MS-PBEl predicts that HfTi$_{2}$C$_{2}$N(1 1 0) [I4mm, #107] (film thickness 4.4 Å) has a calculated band gap of 0.00 eV.

HSEsol predicts that SrLaIr$_{2}$Ga$_{2}$(11$\bar{2}$0) [P$\bar{3}$m1, #164] (film thickness 4.3 Å) has a calculated band gap of 0.00 eV.

HSE06 predicts that In4GaAlN3As3 [Cm] has a calculated band gap of 0.00 eV.

r2SCAN+D3(BJ) predicts that Ga$_{3}$AlBAs$_{5}$(1 0 0) [Imm2, #44] (film thickness 7.7 Å) has a calculated band gap of 0.54 eV.